Calculated properties

Calculations on Y4In2CN (space group P-3m1) with r²SCAN yield a resistivity × MFP, worst axis of 484 ×10⁻¹⁶ Ω m².